We ran r²SCAN on W substituting for Cu at the coincidence interface of Al-terminated θ-CuAl2(001) with Ta-terminated WC-type TaN(0001) (substituting for Cu 3.0 Å from the interface plane, one solute atom per 1.08 nm², matched at 3:15 surface cells, rotated by 15°, TaN strained by 0.1% and -3.7%) (remark: not checked against measurements; an idealized interface, with no sites tried inside the TaN) and found that its segregation energy from a substitutional site in bulk CuAl2 (negative if bound) is -0.02 eV.